compound  space group  case  theory  remark  result  expt.
rhombohedral Mo$_{5}$Ta$_{2}$  No. 166  -  EAM (force field)  -  lowest zone-center optical phonon frequency (negative if imaginary) 117.2 cm^-1  -
tetragonal Ag$_{4}$Sr  No. 139  neutral silver vacancy (V$_\text{Ag}$) (8-fold site), supercell size: 25 atoms  DFT (r2SCAN)  -  mean outward NN displacement Δr around the defect -0.264 Å; maximum atomic displacement in the host lattice 0.876 Å  -
cubic PuGe$_{3}$  No. 221  silicon substituting for germanium (Si$_\text{Ge}$), dopant: Si, 16.7%  HISS  not the ground state; doubtful: the cells may be in different spin or electronic states, so their differences needn't come from the stated change  density of states within about 0.4 eV of the Fermi energy 0.405 states/eV per atom; spin polarisation near the Fermi level 2.77 %; total spin moment m$_{s}$ of the cell 9.59 μB; maximum spin magnetic moment on a single atom 4.679 μB  -
Pd2Ni2AgIn5  P3m1  neutral Ni vacancy (site 2 of 2), 30-atom cell, from the pure elements  MACE-MPA-0 (machine-learned potential)  -  formation enthalpy 0.31 eV  -
Pb3Sn3SeTe5  P2/m  Bi substituting for Pb (next to 6 Te), 1 in 6  DFT-LDA  -  calculated ε(lowest unoccupied) − ε(highest occupied) 0.000 eV  -
rhombohedral CoMn$_{3}$Mo$_{2}$  No. 166  -  r2SCAN+rVV10  -  atomic volume 11.9 Å3/atom  -
tetragonal Al$_{2}$Ga$_{3}$As$_{5}$(100) surface  No. 119  film 6.0 angstroms in thickness  HSE03  -  calculated energy band gap 0.74 eV  Al0.40Ga0.60As (alloy, F-43m): band gap = 1.92 eV (film, 296 K, band-edge photoluminescence peak energy, composition by AES)
monoclinic Ga$_{3}$InN$_{3}$As  No. 8  phosphorus substituting for nitrogen (P$_\text{N}$) (next to 3 Ga and 1 In), on 1 of 12 sublattice sites  DFT (PBEsol)  -  density of states within about 0.4 eV of the Fermi energy 0.080 states/eV per atom  -
monoclinic TiZr$_{2}$HfTe$_{8}$  No. 10  -  rev-vdW-DF2  doubtful: it includes the strain energy of another functional's geometry  E$_{f}$ -0.82 eV atom⁻¹  -
trigonal Al$_{2}$TiSr$_{3}$O$_{9}$  No. 164  zinc substituting for aluminum (Zn$_\text{Al}$), on 1 of 6 sublattice sites  hybrid DFT (HSE06)  -  density of states within about 0.4 eV of the Fermi energy 0.496 states/eV per atom  -
Ca2Pt3PdAl4  P-4m2  Au substituting for Pt (4-fold site), 1 in 12  hybrid DFT (HSE06)  -  density of states within about 0.4 eV of the Fermi energy 0.392 states/eV per atom  -
hexagonal Bi$_{2}$GaHf$_{6}$  No. 189  -  DFT (PBEsol)  -  single-crystal elastic constant C33 148.2 GPa; single-crystal elastic constant C44 65.15 GPa; Poisson's ratio (Voigt–Reuss–Hill average) 0.301; speed of sound (longitudinal, polycrystalline) 3.754 km/s; polycrystalline shear wave velocity 2.004 km/s; Θ$_{D}$ (elastic) 239.9 K  -